Simulation summary

## LaPdZnGe2 [I-4m2], +2% biaxial strain in the (110) plane
MS2 results
density of states within about 0.2 eV of the Fermi level: 0.251 states/eV per atom

## HgBe3S3Se [R3m], -1% uniaxial strain along [11-20]
hybrid DFT (HSE06) results
calculated band gap: 2.16 eV